Simulation summary

Compound & Space group & Case & expt. & Method & Remark & Surface energy [J/m²] \\
\hline
Ti2GeSi3 & C2 & (100) surface, 4.2 Å film & - & DFT-r2SCAN & - & 1.5 \\
monoclinic Ag1 Al4(100) surface & C2/m & 4.1 Å thick & - & PET-MAD-S 1.6 (machine-learned potential) & - & 1.0 \\
rhombohedral Ag2 In1(11-20) surface & R3m & 7.6 Å thick & - & DFT-r2SCAN & doubtful: it includes the strain energy of another functional's geometry & 0.6 \\
Sn2CGe & P3m1 & (11-20) surface, 5.9 Å film & - & PET-MAD-S 1.6 (machine-learned potential) & - & 0.5 \\
monoclinic Cu2 Ni1 Pt1(010) surface & C2/m & 6.6 Å thick & - & DFT-PBEsol & - & 2.3 \\
tetragonal As1 Li1 Si1 Zr1(100) surface & P4/nmm & 3.6 Å thick & - & MACE-MPA-0 (machine-learned potential) & - & 1.2 \\
TiO2(B) & C2/m & (001) surface, 6.3 Å film & TiO2 (rutile, P42/mnm): mean surface energy 2.2 J/m² (calorimetry) & DFT-PBEsol & - & 0.5 \\
body-centered tetragonal indium metal(001) surface & - & 9.1 Å thick & In (I4/mmm): mean surface energy 0.674 J/m² (high temperature, near melting point) & DFT-PBEsol & doubtful: the k-mesh, or the interpolation on it, may be too coarse & 0.5 \\
orthorhombic Co1 Fe3 Ni1 Pd1(010) surface & Amm2 & 3.7 Å thick & - & r²SCAN+rVV10 & doubtful: it includes the strain energy of another functional's geometry & 2.4 \\
tetragonal Pb1 Sn1 Te2(110) surface & P4/mmm & 9.5 Å thick & - & DFT-PBEsol & - & 0.3 \\
InAlAsSb & P3m1 & (11-20) surface, 8.7 Å film & - & PET-MAD-S 1.6 (machine-learned potential) & - & 0.5 \\
orthorhombic SrSnO3 & Pnma & (001) surface, 5.8 Å film & - & PET-OMAD-S+D3(BJ) (machine-learned potential) & - & 1.5 \\
orthorhombic Mo3 N2 Ti1(010) surface & Imm2 & 6.3 Å thick & - & DFT-r2SCAN & - & 2.0 \\
CsInI2 & P-3m1 & (10-10) surface, 9.0 Å film & - & DFT-PBE & - & 0.1 \\
trigonal C1 Ga2 O1(11-20) surface & P3m1 & 8.3 Å thick & - & DFT-PBEsol & - & 1.2 \\
fcc copper(110) surface & - & 7.6 Å thick & Cu (Fm-3m): mean surface energy 1.67 J/m² & DFT-PBEsol & - & 1.9 \\
orthorhombic Ta1 W1(010) surface & Cmme & 4.6 Å thick & - & EAM (force field) & - & 2.2 \\
orthorhombic tritantalum pentanitride(001) surface & - & 10.2 Å thick & - & DFT-PBEsol & - & 1.9 \\
CuYOS & R3m & (11-20) surface, 5.7 Å film & - & DFT-PBEsol & - & 1.0 \\
cubic As1 Ba1 Pt1(001) surface & P2_13 & 10.1 Å thick & - & DFT-PBEsol & - & 0.8 \\
zinc-blende gallium(III) antimonide(110) surface & F-43m & 6.5 Å thick & - & DFT-PBEsol & - & 0.6 \\
rock-salt rubidium bromide(001) surface & - & 6.8 Å thick & - & SCAN & doubtful: it includes the strain energy of another functional's geometry & 0.1 \\
trigonal C3 Ta2 Zr1(11-20) surface & P-3m1 & 9.6 Å thick & - & vdW-DF-cx & doubtful: it includes the strain energy of another functional's geometry & 3.8 \\
orthorhombic C2 Ge1 Si3(100) surface & Imm2 & 4.8 Å thick & - & PET-OMAD-S (machine-learned potential) & - & 1.8 \\